HSE06 + spin-orbit coupling run on Cd2SnGeP4 (space group I-4) finished: intrinsic σ/τ along the a axis at 900 K = 0.00057 ×10¹⁸ per Ω m s, conductivity-to-relaxation-time ratio (undoped, c direction, 900 K) = 0.00060 ×10¹⁸ per Ω m s
r²SCAN + spin-orbit coupling run on GaCdCuS3 (space group Cm, No. 8) (remark: The undoped crystal's own electrons and holes change the coefficient by 10 μV/K or more up to 10¹⁸ per cm³ at 600 K and up to 10¹⁹ at 900 K, and the second set's often at heavier doping and lower temperature too. Those values, of which some even have their sign reversed, hang on the gap, and on giving electrons and holes the same relaxation time. r2SCAN usually makes a gap too narrow. HSE06 gives these bands a gap of 1.42 eV) finished: thermopower of the undoped material at 600 K assuming DOS-proportional scattering = -439 μV/K, thermopower of the undoped material at 900 K assuming DOS-proportional scattering = -288 μV/K
HSE06 + spin-orbit coupling run on Sr4PtO6 (space group R-3c), electrons finished: S at carrier concentration 1e+18 cm⁻³ and T = 600 K = -806 μV/K, S at carrier concentration 1e+19 cm⁻³ and T = 600 K = -607 μV/K, S at carrier concentration 1e+20 cm⁻³ and T = 600 K = -408 μV/K, S at carrier concentration 1e+21 cm⁻³ and T = 600 K = -208 μV/K
r²SCAN run on TiNaCsO3 (space group Cmcm, No. 63), 300 K finished: median speed of the phonons responsible for heat conduction along the easiest heat-flow direction = 3.6 km/s, median lifetime of heat-carrying phonons along the direction of highest thermal conductivity = 2.2 ps
r²SCAN+U run on BaFe2P4O14 (space group P-1, No. 2), 600 K finished: lattice thermal conductivity κL in the a direction = 1.8 W m⁻¹ K⁻¹, lattice thermal conductivity κl in the b direction = 1.7 W m⁻¹ K⁻¹, LTC along the c-axis = 1.8 W m⁻¹ K⁻¹
r²SCAN run on La3O3S (space group R-3, No. 148) finished: root-mean-square displacement of lanthanum along the c axis at 298 K = 0.072 Å, root-mean-square displacement of lanthanum perpendicular to the c axis at 298 K = 0.072 Å, root-mean-square displacement of oxygen along the c axis at 298 K = 0.088 Å, root-mean-square displacement of oxygen perpendicular to the c axis at 298 K = 0.089 Å, root-mean-square displacement of sulfur along the c axis at 298 K = 0.079 Å, root-mean-square displacement of sulfur perpendicular to the c axis at 298 K = 0.088 Å
r²SCAN run on Lu3(SeO3)4F (space group P63) finished: Lu-projected mean phonon frequency = 128 cm-1, Se-projected mean phonon frequency = 268 cm-1, O-projected mean phonon frequency = 435 cm-1, F-projected mean phonon frequency = 299 cm-1
r²SCAN + spin-orbit coupling run on BiScS3 (space group P21/m) (remark: The undoped crystal's own electrons and holes change the coefficient by 10 μV/K or more up to 10¹⁸ per cm³ at 900 K, and the second set's often at heavier doping and lower temperature too. Those values hang on the gap, and on giving electrons and holes the same relaxation time. r2SCAN usually makes a gap too narrow. HSE06 gives these bands a gap of 1.39 eV) finished: Seebeck coefficient S of the undoped material in its most conductive direction at 600 K = 69 μV/K, Seebeck coefficient S of the undoped material in its most conductive direction at 900 K = 4 μV/K, Seebeck coefficient α without doping (second most conductive axis, T = 600 K) = -261 μV/K, Seebeck coefficient α without doping (second most conductive axis, T = 900 K) = -151 μV/K, 600 K undoped thermopower along the axis of third-highest σ = 962 μV/K, 900 K undoped thermopower along the axis of third-highest σ = 701 μV/K
r²SCAN run on SrCuScS3 (space group Cmcm), at 600 K finished: phonon frequency at which cumulative κ_lat reaches 50% of the total = 59 cm-1, phonon frequency at which cumulative κ_lat reaches 90% of the total = 191 cm-1
r²SCAN run on Sr6BiAl(BO3)6 (space group R-3), at 600 K finished: lattice thermal conductivity κL in the a direction = 1.0 W m⁻¹ K⁻¹, lattice thermal conductivity κl in the b direction = 1.0 W m⁻¹ K⁻¹, LTC along the c-axis = 1.2 W m⁻¹ K⁻¹
r²SCAN run on VSrTlO4 (space group P212121, No. 19) finished: n (E ∥ a) = 2.042, index of refraction for b-polarized light = 2.081, refractive index for polarisation parallel to the c-axis = 2.012
r²SCAN + spin-orbit coupling run on GaHgSbTe (space group R3m, No. 160), n-type carriers (remark: The undoped crystal's own electrons and holes change the coefficient by 10 μV/K or more up to 10¹⁸ per cm³ at 300 K, up to 10¹⁹ at 600 K and up to 10¹⁹ at 900 K, and the second set's often at heavier doping and lower temperature too. Those values hang on the gap, and on giving electrons and holes the same relaxation time. r2SCAN can close a real gap. HSE06 gives these bands a gap of 0.01 eV) finished: (S²σ/τ)_max at T = 300 K subject to abs(S) ≥ 100 μV/K = 0.97 ×10¹⁰ W/(m K² s), (S²σ/τ)_max at T = 600 K subject to abs(S) ≥ 100 μV/K = 23 ×10¹⁰ W/(m K² s)
HSE06 + spin-orbit coupling run on AlSr3As3 (space group Cmce, No. 64) finished: Seebeck coefficient at zero doping and T = 900 K = -411 μV/K
r²SCAN run on SmRbP4O12 (space group C2/c, No. 15), 600 K finished: frequency at which the normalised accumulated lattice thermal conductivity for 100 nm crystallites reaches 50% = 56 cm-1, frequency at which the normalised accumulated lattice thermal conductivity for 100 nm crystallites reaches 90% = 579 cm-1
r²SCAN+rVV10 run on ZrGe2F8 (space group C2/m, No. 12) (remark: has imaginary modes; without LO-TO splitting) finished: maximum zone-center phonon frequency (no LO-TO splitting) = 587 cm-1
r²SCAN and r²SCAN+rVV10 run on CdDyCsTe3 (space group Cmcm, No. 63) finished: ε_inf = 6.10, ionic contribution to the dielectric constant = 5.69, optical refractive index = 2.47, optical birefringence = 0.414, below-gap reflectance = 0.179, electronic polarisability = 33.2 Å³ per formula unit